Computed values

We ran r2SCAN on Zr₅TlC₄Sb [P-6m2, no. 187] and found that its theoretical band-gap energy is 0.00 eV.

When PdGa5Al3O14 [Cm] is calculated with DD-r2SCANH with spin-orbit coupling, the theoretical band-gap energy is 4.22 eV.

When MnB31N32 [P-43m] is calculated with HSE06, the theoretical band-gap energy is 1.60 eV.

We ran HSE06 on KSr2Y2Ge2O8(AsO4) [P21/m] and found that its theoretical band-gap energy is 4.76 eV.